{"formula": "PtHgPb4", "sg": "I422, #97", "case": "(100) surface plane, 7.6 Å thin film", "xc": "revPBE", "electronic DOS in a window of about ±0.2 eV centered on the Fermi energy [states/eV per atom]": 0.507}
{"formula": "ordered W0.5Mo0.5Te2", "sg": "Pm, #6", "xc": "PBE+D3(BJ)", "cell parameter a [Å]": 6.290, "lattice parameter b [Å]": 3.474, "c [Å]": 13.36}
{"formula": "molybdenum phosphide", "sg": "P-6m2, #187", "xc": "DFT (PBE)", "formation energy per atom [eV/atom]": -0.68}
{"formula": "MnAu4", "sg": "I4/m", "case": "(110) surface, 4.5 Å film", "xc": "DFT-LDA", "remark": "doubtful: it includes the strain energy of another functional's geometry", "surface formation energy [J m⁻²]": 1.91}